Fe_Ga–Ca_Ga in beta-gallium(III) oxide (charge -1, spin 5/2, on the Ga site with 6 O at a mean 2.00 Å and the Ga site with 6 O at a mean 2.00 Å, about C1 symmetry, nucleus: Ca with 6 O at 2.16 to 2.31 Å, part of the defect, 3.08 Å from the atom with the most spin) was studied in r2SCAN on HSE06 geometries, where its CQ(⁴³Ca) equals -2.84 MHz and its Voronoi spin population of the atom equals 0.001 electrons.

Within HSE06 ΔSCF on r2SCAN+rVV10 geometries, a surface O atom (bonded to 2 Hf, and to Hf of the adsorbate; 2.0 Å below the adsorbate-free surface's top heavy atom) beside the adsorbed product of the step O-H* + O-HfCl3* → (O)2HfCl2* + HCl (earlier: HfCl4 binds at O-H and loses Cl as HCl) on non-crystalline HfO2 carrying 6.7 OH per nm² of surface (surface concentration Γ = 0.84 nm⁻²) (remark: its lab check passed, but had no case like this; one small patch, and a learned potential made the glass; the product may have lower forms) is found to have an EB(O 1s) (adsorbate-free surface E_vac = 0, calibrated to one experimental line) of 534.49 eV and an O 1s core-level shift with respect to the substrate line of 0.14 eV.

Within r2SCAN+rVV10, a PbZr0.5Ti0.5O3(001) thin-film capacitor (polar tetragonal P4mm phase) with Ni-terminated NiAl(001) electrodes at zero bias (short circuit) (16 cation planes thick, ending in (Zr,Ti)O2 below and PbO above, ordered alloy, CsCl-type NiAl strained to fit the film, abrupt single-domain model, polarized away from the top interface, planes counted from the interface that the polarization points away from) (remark: not checked against measurements) is found to have a polar cation–anion offset (out of plane, cation plane no. 13) of 0.37 Å, a polar cation–anion offset (out of plane, cation plane no. 14) of 0.29 Å, a polar cation–anion offset (out of plane, cation plane no. 15) of 0.36 Å and a polar cation–anion offset (out of plane, cation plane no. 16) of 0.24 Å.

a bilayer of HfSSe (S-Hf-Se from the bottom) in AbC AbC stacking (sites labeled bottom to top, uppercase for anions and lowercase for cations) was studied in optB86b-vdW (remark: not checked against measurements), where its electrostatic potential step Δφ across the slab (vacuum above minus below) equals -2.7 mV, its frequency of the shearing vibration between rigid layers equals 15.8 cm^-1 and its interlayer breathing frequency ωLB in the rigid-layer model equals 29.8 cm^-1.

the wet-etch step in which H3PO4 and H3O⁺ in water jointly break the Si-O bond of the SiO2 cluster model Si(OSiH3)(OH)2-OSiH3 (associative reaction path, 1 M etchant as a preformed complex, 3 added explicit waters) was studied in ωB97M-V/C-PCM//B3LYP-D4 (remark: this method missed its lab check; the change with temperature is unreliable), where its log10(k_Eyring/s⁻¹) per bond at 80 °C with 1 mol/L pre-associated etchant equals -1.1 and its log10(k_Eyring/s⁻¹) per bond at 160 °C with 1 mol/L pre-associated etchant equals -0.9.

Within DD-r2SCAN, V_Si–B_C in 4H-silicon carbide (C_h–Si_k site pair, total magnetization 1 μ_B (q = -2) and 0 μ_B (q = -3)) (remark: the same atoms are lower as another defect) is found to have a mass-weighted displacement ΔQ between charge states -2 and -3 of 0.73 amu^½ Å and a largest shift in atomic position between the relaxed -2 and -3 charge states of 0.07 Å.

A Ga atom (bonded to 4 O at 1.84 to 1.93 Å) in non-crystalline In–Ga–Zn oxide with [In]:[Ga]:[Zn] = 2:3:1 (melt-quench model no. 6, without defects) was studied in r2SCAN with semicore states (remark: such values missed their lab check; a learned potential made the glass), where its C_Q(⁷¹Ga) equals 27.8 MHz.

Within a collision-limit estimate on r2SCAN-D4//PBE0-D3(BJ), the gas-phase reaction HfPh(OMe)3 → Hf(OMe)3 + Ph (remark: not checked against measurements) is found to have a log10 of an upper bound on the high-pressure rate constant in s⁻¹ at 200 °C of -17.5, a log10 of an upper bound on the high-pressure rate constant in s⁻¹ at 300 °C of -11.0 and a log10 of an upper bound on the high-pressure rate constant in s⁻¹ at 400 °C of -6.4.